Relaxed structures from a DFT study of Cu on Al's site at the Al core of the 30° Shockley partial in AlP (F-43m)

They can include metastable forms and reference structures, such as a clean host or a free molecule. Learned potentials proposed many of the starting structures, and made any amorphous part.

The defect in the perfect supercell (Al287CuP288, net moment 2 μB), relaxed in r2SCAN:
576
Lattice="20.1282 -18.9771 0 20.1282 18.9771 0 0 0 15.4947" pbc="T T T"
Al 22.364 -15.818 0
P 22.364 -13.445 0.002
Al 17.892 -12.654 -0.001
Al 24.6 -12.655 0.004
P 17.892 -10.281 0.001
P 24.599 -10.284 0.006
Al 13.419 -9.491 -0.001
Al 20.129 -9.49 0.002
Al 26.836 -9.494 0.01
P 13.42 -7.118 0
P 20.131 -7.117 0.003
P 26.838 -7.124 0.01
Al 8.945 -6.329 -0.001
Al 15.656 -6.327 0.001
Al 22.369 -6.327 0.004
Al 29.084 -6.347 0.013
P 8.946 -3.957 -0.001
P 15.656 -3.955 0.002
P 22.368 -3.955 0.003
Al 11.182 -3.165 0.001
Al 17.893 -3.163 0.003
Al 24.605 -3.166 0.001
P 4.472 -0.795 -0.001
P 11.182 -0.793 0.002
P 17.892 -0.791 0.003
P 24.603 -0.794 0
Al 6.708 -0.005 0.001
Al 13.419 -0.002 0.003
Al 20.129 -0.001 0.002
P 6.707 2.367 0.002
P 13.418 2.371 0.004
P 20.127 2.372 0.002
Al 8.944 3.156 0.004
Al 15.653 3.165 0.003
Al 22.364 3.161 0
P 8.942 5.526 0.008
P 15.651 5.538 0.003
P 22.363 5.534 -0.001
Al 11.178 6.312 0.011
Al 17.888 6.328 0.001
P 11.173 8.678 0.02
Al 13.397 9.491 0.013
Al 19.009 -15.817 1.935
P 19.009 -13.445 1.936
P 25.717 -13.448 1.941
Al 14.537 -12.655 1.934
Al 21.246 -12.654 1.938
P 14.537 -10.282 1.936
P 21.246 -10.281 1.94
P 27.95 -10.287 1.947
Al 10.063 -9.492 1.934
Al 16.774 -9.49 1.938
Al 23.482 -9.491 1.943
P 10.064 -7.119 1.935
P 16.775 -7.118 1.938
P 23.484 -7.119 1.942
Al 12.301 -6.328 1.937
Al 19.012 -6.326 1.94
Al 25.721 -6.329 1.946
Al 32.416 -6.346 1.933
P 5.59 -3.957 1.934
P 12.301 -3.956 1.938
P 19.011 -3.954 1.94
P 25.724 -3.957 1.938
P 32.429 -3.971 1.923
Al 7.827 -3.167 1.936
Al 14.538 -3.164 1.939
Al 21.249 -3.164 1.94
Al 27.964 -3.173 1.931
Al 34.661 -3.171 1.923
P 1.116 -0.795 1.933
P 7.827 -0.795 1.937
P 14.537 -0.792 1.94
P 21.247 -0.792 1.939
P 27.96 -0.8 1.931
P 34.664 -0.797 1.928
Al 3.353 -0.004 1.935
Al 10.064 -0.004 1.939
Al 16.773 0 1.94
Al 23.485 -0.002 1.937
Al 30.2 -0.022 1.919
Al 36.9 -0.004 1.93
P 3.353 2.368 1.937
P 10.063 2.367 1.941
P 16.772 2.373 1.94
P 23.483 2.37 1.936
P 30.197 2.356 1.925
P 36.901 2.368 1.933
Al 5.589 3.158 1.939
Al 12.3 3.157 1.943
Al 19.009 3.163 1.938
Al 25.72 3.159 1.934
Al 32.429 3.157 1.93
P 12.299 5.527 1.947
P 19.007 5.535 1.937
P 25.719 5.532 1.934
P 32.429 5.53 1.933
Al 7.824 6.319 1.944
Al 14.533 6.322 1.942
Al 21.244 6.325 1.936
Al 27.956 6.321 1.933
P 14.53 8.694 1.946
P 21.242 8.697 1.934
P 27.955 8.694 1.934
Al 16.762 9.49 1.932
Al 23.48 9.486 1.933
P 16.739 11.862 1.909
P 23.478 11.858 1.931
Al 18.987 12.649 1.92
Al 25.716 12.648 1.933
P 19.003 15.021 1.927
Al 21.241 15.81 1.931
P 30.181 -7.129 1.961
Al 10.058 9.478 1.952
P 20.128 -16.607 3.872
Al 22.364 -15.817 3.874
P 15.655 -13.444 3.871
P 22.363 -13.445 3.875
Al 17.892 -12.653 3.873
Al 24.6 -12.655 3.878
P 11.182 -10.282 3.871
P 17.892 -10.281 3.875
P 24.599 -10.283 3.88
Al 13.419 -9.491 3.873
Al 20.129 -9.49 3.877
Al 26.835 -9.493 3.883
P 13.42 -7.118 3.874
P 20.13 -7.117 3.877
P 26.834 -7.121 3.885
Al 8.944 -6.329 3.872
Al 15.657 -6.327 3.876
Al 22.367 -6.327 3.88
Al 29.069 -6.331 3.89
P 8.946 -3.957 3.873
P 15.657 -3.954 3.876
P 22.368 -3.955 3.877
P 29.075 -3.959 3.874
P 35.781 -3.956 3.862
Al 4.471 -3.167 3.87
Al 11.182 -3.166 3.875
Al 17.893 -3.162 3.877
Al 24.605 -3.166 3.875
Al 31.312 -3.17 3.858
P 4.472 -0.795 3.872
P 11.183 -0.794 3.876
P 17.892 -0.789 3.878
P 24.604 -0.794 3.873
P 31.313 -0.798 3.863
P 38.019 -0.793 3.867
Al -0.001 -0.003 3.87
Al 6.709 -0.004 3.874
Al 13.419 -0.003 3.877
Al 20.129 0 3.876
Al 26.842 -0.006 3.869
Al 33.548 -0.004 3.864
P 6.708 2.368 3.876
P 13.419 2.369 3.88
P 20.127 2.372 3.876
P 26.839 2.367 3.869
P 33.548 2.369 3.868
Al 8.945 3.158 3.878
Al 15.654 3.163 3.878
Al 22.364 3.161 3.874
Al 29.077 3.153 3.864
Al 35.784 3.161 3.869
P 8.944 5.53 3.88
P 15.652 5.535 3.88
P 22.362 5.534 3.873
P 29.076 5.527 3.867
Al 11.18 6.32 3.883
Al 17.888 6.327 3.874
Al 24.6 6.323 3.871
Al 31.311 6.322 3.869
P 11.18 8.691 3.887
P 17.885 8.7 3.87
P 24.599 8.695 3.87
Al 13.414 9.485 3.883
Al 20.122 9.488 3.869
Al 26.836 9.485 3.87
P 13.414 11.854 3.876
P 20.114 11.86 3.859
P 26.836 11.857 3.87
Al 15.647 12.649 3.862
Al 22.355 12.649 3.865
P 22.362 15.021 3.867
Al 17.889 15.812 3.865
Al 19.011 -15.815 5.808
P 19.01 -13.443 5.81
P 25.719 -13.445 5.814
Al 14.538 -12.652 5.808
Al 21.247 -12.653 5.812
P 14.538 -10.28 5.81
P 21.247 -10.28 5.814
P 27.955 -10.282 5.819
Al 10.064 -9.492 5.808
Al 16.775 -9.489 5.812
Al 23.483 -9.49 5.817
P 10.064 -7.119 5.809
P 16.777 -7.117 5.813
P 23.484 -7.118 5.818
P 30.191 -7.119 5.824
Al 12.301 -6.328 5.81
Al 19.014 -6.326 5.815
Al 25.72 -6.328 5.822
Al 32.425 -6.325 5.81
P 5.59 -3.957 5.807
P 12.301 -3.956 5.812
P 19.013 -3.954 5.814
P 25.722 -3.956 5.814
P 32.43 -3.954 5.797
Al 7.827 -3.166 5.809
Al 14.538 -3.164 5.813
Al 21.25 -3.164 5.814
Al 27.958 -3.166 5.811
Al 34.666 -3.163 5.798
P 1.119 -0.792 5.806
P 7.828 -0.794 5.811
P 14.538 -0.792 5.815
P 21.248 -0.792 5.813
P 27.958 -0.794 5.808
P 34.666 -0.791 5.802
Al 3.355 -0.002 5.809
Al 10.064 -0.003 5.813
Al 16.773 0.002 5.815
Al 23.486 -0.003 5.811
Al 30.194 -0.002 5.799
Al 36.902 -0.001 5.804
P 3.355 2.37 5.81
P 10.064 2.369 5.815
P 16.771 2.376 5.818
P 23.484 2.37 5.81
P 30.194 2.37 5.803
P 36.902 2.372 5.806
Al 5.591 3.16 5.813
Al 12.3 3.161 5.816
Al 19.009 3.165 5.813
Al 25.721 3.158 5.807
Al 32.43 3.162 5.804
P 12.3 5.533 5.819
P 19.006 5.537 5.812
P 25.719 5.531 5.807
P 32.429 5.534 5.806
Al 7.827 6.323 5.817
Al 14.534 6.327 5.818
Al 21.244 6.326 5.81
Al 27.957 6.32 5.805
P 14.534 8.698 5.821
P 21.241 8.698 5.808
P 27.956 8.693 5.807
Al 10.064 9.486 5.823
Al 16.77 9.489 5.81
Al 23.479 9.486 5.807
P 16.771 11.861 5.799
P 23.477 11.859 5.803
Al 25.715 12.648 5.806
Al 19.007 12.651 5.802
P 19.01 15.023 5.801
Al 21.246 15.813 5.805
P 20.13 -16.605 7.745
Al 22.366 -15.815 7.747
P 15.657 -13.441 7.745
P 22.366 -13.443 7.749
Al 17.893 -12.651 7.747
P 11.182 -10.281 7.745
P 17.894 -10.279 7.749
Al 13.419 -9.49 7.746
P 13.42 -7.118 7.747
Al 8.944 -6.329 7.745
Al 15.657 -6.327 7.749
P 8.946 -3.956 7.747
P 15.657 -3.954 7.75
P 29.078 -3.954 7.748
P 35.787 -3.951 7.734
Al 4.474 -3.165 7.744
Al 11.182 -3.165 7.748
Al 31.312 -3.158 7.731
P 4.474 -0.792 7.746
P 11.183 -0.792 7.75
P 24.604 -0.794 7.749
P 31.312 -0.787 7.736
P 38.022 -0.79 7.741
Al 0.002 0 7.743
Al 6.71 -0.002 7.748
Al 20.13 0 7.749
Al 26.841 -0.004 7.746
Al 33.549 0.002 7.738
P 6.71 2.371 7.749
P 20.128 2.373 7.749
P 26.839 2.368 7.745
P 33.548 2.374 7.741
Al 22.365 3.162 7.747
Al 29.075 3.159 7.741
Al 35.785 3.164 7.743
P 22.363 5.534 7.746
P 29.075 5.532 7.743
Al 24.601 6.323 7.744
Al 31.311 6.324 7.743
P 17.885 8.701 7.75
P 24.599 8.696 7.744
Al 20.124 9.489 7.746
Al 26.836 9.485 7.744
P 13.422 11.865 7.744
P 20.126 11.861 7.74
P 26.835 11.857 7.743
Al 22.363 12.65 7.742
Al 15.656 12.655 7.738
P 22.366 15.022 7.741
Al 17.895 15.816 7.738
Al 24.603 -12.652 7.751
P 24.603 -10.28 7.753
Al 20.131 -9.488 7.751
Al 26.84 -9.49 7.757
P 20.134 -7.116 7.753
P 26.844 -7.118 7.758
Al 22.373 -6.327 7.757
Al 29.08 -6.326 7.763
P 22.369 -3.954 7.752
Al 17.893 -3.163 7.751
Al 24.607 -3.166 7.753
P 17.892 -0.79 7.751
Al 13.419 0 7.751
P 13.418 2.373 7.754
Al 8.946 3.162 7.751
Al 15.652 3.17 7.755
P 8.946 5.534 7.753
P 15.649 5.546 7.761
Al 11.182 6.327 7.755
Al 17.888 6.329 7.751
P 11.182 8.698 7.759
Al 13.416 9.495 7.758
Al 19.013 -15.813 9.682
P 19.012 -13.441 9.684
P 25.722 -13.442 9.688
Al 14.538 -12.652 9.682
Al 21.249 -12.65 9.686
P 14.538 -10.28 9.683
P 21.25 -10.278 9.688
P 27.96 -10.278 9.693
Al 10.064 -9.491 9.682
Al 16.775 -9.489 9.685
Al 23.488 -9.488 9.691
P 10.063 -7.119 9.682
P 16.776 -7.117 9.686
P 23.499 -7.116 9.695
P 30.208 -7.113 9.698
Al 12.3 -6.327 9.684
Al 19.013 -6.326 9.688
Al 25.741 -6.327 9.702
Al 32.442 -6.309 9.687
P 5.591 -3.956 9.682
P 12.301 -3.955 9.685
P 19.012 -3.953 9.687
P 25.728 -3.956 9.69
P 32.436 -3.941 9.66
Al 7.828 -3.165 9.683
Al 14.538 -3.164 9.686
Al 21.249 -3.163 9.688
Al 27.966 -3.169 9.69
Al 34.672 -3.156 9.668
P 1.121 -0.79 9.68
P 7.829 -0.792 9.685
P 14.538 -0.791 9.687
P 21.248 -0.791 9.686
P 27.96 -0.796 9.683
P 34.669 -0.784 9.673
Al 3.357 0 9.682
Al 10.065 0 9.686
Al 16.774 0.002 9.687
Al 23.485 -0.002 9.685
Al 30.195 -0.002 9.675
Al 36.906 0.003 9.677
P 3.357 2.372 9.684
P 10.065 2.372 9.688
P 16.773 2.375 9.689
P 23.484 2.371 9.684
P 30.194 2.37 9.679
P 36.905 2.375 9.68
Al 5.593 3.163 9.686
Al 12.301 3.166 9.69
Al 19.01 3.164 9.686
Al 25.721 3.16 9.682
Al 32.43 3.162 9.678
P 12.299 5.54 9.694
P 19.008 5.537 9.686
P 25.719 5.532 9.681
P 32.429 5.534 9.681
Al 7.83 6.327 9.691
Al 14.529 6.346 9.7
Al 21.245 6.325 9.683
Al 27.956 6.322 9.681
P 14.523 8.727 9.711
P 21.243 8.698 9.682
P 27.955 8.694 9.681
Al 10.068 9.493 9.698
Al 16.767 9.496 9.688
Al 23.481 9.487 9.681
P 16.773 11.866 9.675
P 23.48 11.859 9.68
Al 25.718 12.649 9.681
Al 19.01 12.654 9.679
P 19.016 15.026 9.674
Al 21.251 15.815 9.678
P 20.131 -16.603 11.619
Al 22.368 -15.813 11.621
P 15.657 -13.442 11.619
P 22.368 -13.441 11.623
Al 17.893 -12.651 11.62
Al 24.605 -12.65 11.625
P 11.182 -10.282 11.619
P 17.894 -10.279 11.622
P 24.608 -10.277 11.627
Al 13.419 -9.49 11.62
Al 20.131 -9.489 11.624
Al 26.847 -9.487 11.632
P 13.419 -7.118 11.621
P 20.133 -7.116 11.625
P 26.875 -7.115 11.642
Al 8.945 -6.328 11.619
Al 15.656 -6.327 11.623
Al 22.37 -6.326 11.627
P 8.946 -3.956 11.62
P 15.656 -3.954 11.623
P 22.368 -3.954 11.625
P 29.093 -3.957 11.625
P 35.798 -3.94 11.6
Al 4.473 -3.165 11.619
Al 11.183 -3.165 11.622
Al 17.893 -3.163 11.624
Al 24.606 -3.165 11.625
Al 31.332 -3.167 11.608
P 4.474 -0.792 11.62
P 11.183 -0.792 11.623
P 17.892 -0.79 11.624
P 24.604 -0.793 11.622
P 31.317 -0.791 11.611
P 38.026 -0.786 11.613
Al 0.004 0.003 11.617
Al 6.71 -0.001 11.621
Al 13.419 0 11.624
Al 20.129 0 11.623
Al 26.841 -0.005 11.62
Al 33.551 0.002 11.611
P 6.711 2.371 11.623
P 13.419 2.373 11.625
P 20.128 2.372 11.623
P 26.839 2.368 11.619
P 33.549 2.374 11.615
Al 8.947 3.164 11.625
Al 15.653 3.168 11.625
Al 22.365 3.162 11.621
Al 29.076 3.157 11.617
Al 35.786 3.163 11.617
P 8.948 5.537 11.627
P 15.652 5.541 11.628
P 22.364 5.534 11.62
P 29.075 5.53 11.618
Al 11.183 6.335 11.631
Al 17.889 6.329 11.623
Al 24.601 6.323 11.619
Al 31.311 6.323 11.618
P 11.18 8.709 11.64
P 17.886 8.701 11.622
P 24.6 8.696 11.618
Al 20.124 9.489 11.619
Al 26.837 9.485 11.618
P 13.401 11.936 11.65
P 20.123 11.861 11.617
P 26.836 11.858 11.618
Al 22.361 12.65 11.618
Al 15.644 12.668 11.607
P 22.365 15.022 11.617
Al 17.902 15.821 11.609
Al 29.136 -6.328 11.662
Al 13.398 9.548 11.659
P 32.46 -4.013 13.502
Al 34.664 -3.167 13.53
P 34.668 -0.79 13.546
P 16.757 11.865 13.545
Al 19.011 -15.815 13.556
P 19.011 -13.443 13.557
P 25.72 -13.445 13.562
Al 14.537 -12.653 13.556
Al 21.248 -12.652 13.559
P 14.537 -10.281 13.557
P 21.248 -10.28 13.561
P 27.955 -10.284 13.57
Al 10.064 -9.491 13.556
Al 16.774 -9.49 13.559
Al 23.486 -9.489 13.563
P 10.064 -7.119 13.556
P 16.775 -7.117 13.559
P 23.491 -7.117 13.562
P 30.257 -7.128 13.613
Al 12.301 -6.328 13.558
Al 19.012 -6.326 13.561
Al 25.731 -6.329 13.566
Cu 32.429 -6.327 13.557
P 5.591 -3.956 13.556
P 12.301 -3.956 13.559
P 19.012 -3.954 13.561
P 25.726 -3.957 13.561
Al 7.827 -3.166 13.557
Al 14.538 -3.164 13.56
Al 21.249 -3.164 13.561
Al 27.966 -3.171 13.558
P 1.118 -0.792 13.554
P 7.828 -0.793 13.558
P 14.537 -0.792 13.561
P 21.247 -0.791 13.56
P 27.96 -0.798 13.556
Al 3.355 -0.002 13.556
Al 10.064 -0.002 13.56
Al 16.773 0.001 13.561
Al 23.485 -0.002 13.558
Al 30.198 -0.011 13.55
Al 36.905 -0.001 13.551
P 3.355 2.37 13.558
P 10.064 2.37 13.561
P 16.772 2.374 13.561
P 23.483 2.37 13.558
P 30.195 2.363 13.553
P 36.903 2.371 13.553
Al 5.592 3.16 13.56
Al 12.3 3.162 13.562
Al 19.009 3.164 13.559
Al 25.72 3.16 13.556
Al 32.43 3.159 13.553
P 12.299 5.535 13.565
P 19.008 5.536 13.559
P 25.719 5.532 13.555
P 32.429 5.532 13.555
Al 7.829 6.321 13.565
Al 14.531 6.336 13.563
Al 21.245 6.325 13.557
Al 27.956 6.322 13.555
P 14.526 8.71 13.57
P 21.243 8.697 13.556
P 27.955 8.694 13.555
Al 10.066 9.49 13.585
Al 16.763 9.494 13.557
Al 23.48 9.486 13.555
P 23.48 11.858 13.554
Al 25.717 12.648 13.555
Al 18.997 12.651 13.552
P 19.008 15.023 13.55
Al 21.245 15.812 13.553
P 20.127 -16.608 15.493
P 15.655 -13.446 15.492
P 11.182 -10.282 15.492
P 29.082 -3.972 15.49
P 35.771 -3.957 15.476
Al 4.471 -3.167 15.492
Al 31.333 -3.223 15.454
P 31.321 -0.829 15.473
P 38.018 -0.796 15.488
Al 26.841 -0.005 15.491
Al 33.548 -0.011 15.484
P 26.839 2.367 15.492
P 33.547 2.364 15.488
Al 29.076 3.156 15.489
Al 35.783 3.158 15.491
P 29.075 5.529 15.491
Al 24.6 6.323 15.492
Al 31.311 6.322 15.491
P 17.885 8.7 15.492
P 24.599 8.695 15.492
Al 20.122 9.487 15.492
Al 26.836 9.485 15.492
P 13.34 11.851 15.466
P 20.119 11.859 15.487
P 26.836 11.857 15.492
Al 15.591 12.649 15.456
Al 22.358 12.649 15.49
P 22.362 15.021 15.49
Al 17.882 15.808 15.484
Al 20.126 18.973 15.491
